compound; case; functional; remark; log10 of the defect's diffusivity in cm²/s (charge +1, at 300 °C); log10 of the defect's diffusivity in cm²/s (charge +1, at 400 °C)
H at an interstitial site in amorphous In-Zn oxide (In:Zn = 2:1 at. ratio); sample #6, 168 atoms; HISS + transition-state theory with r2SCAN prefactors; "a learned potential made the glass; the activation energy is too high, to judge by measurements; corrected for the glass's own relaxation"; -10.6; -9.3